| Formula | System | Functional | Remark | Result |
|---|---|---|---|---|
| aminated monoclinic HfO2(001) surface with 3.8 NH2 and 3.8 OH groups per nm² (all in bridging sites) | reaction [C4H9S]* + HfCl4 → Cl* + [C4H9S]HfCl3 at a full inhibitor layer of butanethiol (bound by BuSH + NH2* → C4H9S* + NH3; 3.8 per nm²), less one molecule per cell,, 1.06 nm² supercell | rev-vdW-DF2//r2SCAN+rVV10 | not checked against measurements; the slab has a lower form | ΔEr for non-interacting reactants going to non-interacting products 0.57 eV |
| a-SiO2 with a surface OH coverage of 4.1 per nm² | (1,3-cyclohexadiene)(methylcyclopentadienyl)iridium adsorbed on a full inhibitor layer of (dimethylamino)trimethylsilane (bound by SiMe3(NMe2) + H* → SiC3H9* + C2H7N; 2.8 per nm²), less one molecule per cell,, 1.45 nm² supercell | optB88-vdW//r2SCAN+rVV10 | not checked against measurements; one patch of a glass that a learned potential made; the slab has a lower form | molecular adsorption energy (negative if bound) -0.94 eV |
| W (110), bare | H2O adsorbed on a full inhibitor layer of C6H6 (bound by C6H6 → C6H5* + ½ H2; 2.7 per nm²), 1.48 nm² supercell | optB88-vdW//r2SCAN+rVV10 | r2SCAN+rVV10 missed its lab check on layers' densities and losses; includes a rearrangement of the surface | molecular adsorption energy (negative if bound) -0.26 eV |
| Cu (110), bare | reaction C4H9S* → C4H8 + SH* at a full inhibitor layer of butanethiol (bound by BuSH → C4H9S* + ½ H2; 5.6 per nm²), 1.08 nm² supercell | optB88-vdW//r2SCAN+rVV10 | r2SCAN+rVV10 missed its lab check on layers' densities and losses; a surface atom is also pulled from its site; other bonds change too | ΔE_rxn to the adsorbed products 0.95 eV; overall reaction energy to the desorbed, non-interacting products 1.66 eV; byproduct desorption energy, E_des 0.71 eV |
| TiN(111), with a full layer of O in the places of the next N, and H on one O in three, carrying the product of O-H* + Ru(dmbd)(CO)3 → O-Ru(CO)3(dmbd·H)* | reaction Ru(CO)3(dmbd·H)* + H2 → RuH(CO)3* + dmbd·H2, 0.93 nm² supercell | rev-vdW-DF2//r2SCAN+rVV10 | not checked against measurements; a higher saddle may lie on the way; the reference surface relaxed to a lower form | apparent barrier (transition state vs. separated reactants) 0.81 eV |
| bare Ru(0001) | reaction HfCp(NMe2)3 → Hf(C5H5)(NMe2)2* + NMe2* (HfCp(NMe2)3 = (cyclopentadienyl)tris(dimethylamido)hafnium) at a full inhibitor layer of butyltrihydroxysilane (bound by Si(nBu)(OH)3 → SiC4H11O3* + ½ H2; 5.1 per nm²), 1.57 nm² cell, gas at 10 Pa | transition-state theory on rev-vdW-DF2//r2SCAN+rVV10 | not checked against measurements; a surface atom is drawn up, over an unknown barrier; from a constrained structure, not a true saddle; the final products' energy is unknown; with estimated vibrations | lg(r_net / s⁻¹) per site, competing pathways excluded, T = 150 °C -69.1; lg(r_net / s⁻¹) per site, competing pathways excluded, T = 250 °C -57.3; lg(r_net / s⁻¹) per site, competing pathways excluded, T = 350 °C -49.2 |
| Si(100)-(2×1), with one H on each dimer atom, carrying the product of Ru(PhEt)(Et-chd) → Ru(PhEt)* + Et-chd | reaction RuH(PhEt)* + H2 → RuH2(PhEt·H)*, 1.18 nm² periodic slab, gas held at 10 Pa | transition-state theory on ωB97M-V//r2SCAN+rVV10 | not checked against measurements; a lower path may exist; the path runs on past a lower product; the precursor's own reaction is doubtful; the product can fall back, so it assumes a further step that takes 1 s; with estimated vibrations | lg(r_net / s⁻¹) per site, competing pathways excluded, T = 150 °C -22.9; lg(r_net / s⁻¹) per site, competing pathways excluded, T = 250 °C -20.3; lg(r_net / s⁻¹) per site, competing pathways excluded, T = 350 °C -18.6; lg(r_net / s⁻¹) per site, competing pathways excluded, T = 450 °C -17.3 |